Calculated properties

Ba₂CdNpS₅ (Cmc2₁) by r²SCAN+rVV10 -> magnetisation 0.15 T
Al₄CON₂ (I4̄2m) by r2SCAN -> bulk modulus 187 GPa
Ca₃Ni₂Zn₄ (C2/m) by r2SCAN -> absorption of a small sphere in water (400 to 700 nm) 24 μm²/μm³, absorption of a small sphere in water (700 to 1350 nm) 5.4 μm²/μm³
C₂₂H₁₅ClN₂ (P1̄) by r²SCAN+rVV10 -> electron mass (at 4° from [111]) 6.6 m_e, electron mass (at 10° from [1−10]) 17 m_e
YHf₄N₆ (Cmcm) by r2SCAN -> colour CIELAB (L*) 47, colour CIELAB (a*) -3, colour CIELAB (b*) -13, colour CIELAB (C*) 13
MoAs₂ (C2/m) by r2SCAN -> elastic constant (C46) 29.1 GPa
Cu2MnGaS4 (I-42m) by r2SCAN -> interband ε2 (0.5 eV) 17, interband ε2 (0.75 eV) 5.9, interband ε2 (1 eV) 2.2, interband ε2 (1.25 eV) 1.1, interband ε2 (1.5 eV) 0.64, interband ε2 (2 eV) 0.52
Sr17Ca12 (I-43m) by r2SCAN -> formation energy 0.02 eV/atom
LaMg₄Ge₂ (P4₂/mnm) by r2SCAN -> volume 22.3 Å³/atom
Sc₅Mo (Cm) by r2SCAN -> field gradient Vzz (Mo) 6.10 ×10²¹ V/m², field gradient's asymmetry (Mo) 0.43, quadrupole coupling size (Mo) 3.25 MHz, highest NQR line (Mo) 0.941 MHz
BaSb₃ (C2/m) by r²SCAN+rVV10 -> nearest neighbours (Sb–Sb) 2.85 Å, nearest neighbours (Ba–Sb) 3.49 Å
C₆H₅BrN₂O (P2₁/c) by r²SCAN+rVV10 -> quadrupole coupling size (Br) 531 MHz, highest NQR line (Br) 266 MHz